Ru(0001), with a quarter layer of O in hcp hollows (2×2), Br atom (bonded to Ti) of intact adsorbed TiBr4, coverage 0.99 per nm² / RPBE ΔSCF on r²SCAN+rVV10 geometries (remark: not checked against measurements; partly dissociated, with a bond stretched by over 18%; at best metastable, as a reacted form is lower; a bond of the surface opens) / Br 3d5/2 BE shift (after adding the work function of the surface without adsorbates, reference: Br attached to Ti in TiBr<sub>4</sub> vapor): -2.53 eV
clean (010) face of orthorhombic NiSi (Pnma, shortest axis b), Br atom (in Br3Ti; bonded to Ti, and to Ni of the surface; one of 2 alike) of reacted TiBr4 (split into Br3Ti (on Ni and Si) and Br (on Si)), 0.89 nm⁻² coverage / r²SCAN ΔSCF on r²SCAN+rVV10 geometries (remark: not checked against measurements; the thin slab distorts; the surface is metastable, as it has a lower form; other products may be lower) / Br 3d5/2 BE shift (after adding the work function of the surface without adsorbates, reference: Br attached to Ti in TiBr<sub>4</sub> vapor): -2.38 eV / Br 3d5/2 BE shift, initial-state part (adsorbate-free surface WF added, reference: Br bonded to Ti in gas-phase TiBr<sub>4</sub>): -0.31 eV / Br 3d5/2 BE shift due to final-state effects, referenced to Br bound to Ti in TiBr<sub>4</sub> vapor (WF of the adsorbate-free surface added to the BE): -2.07 eV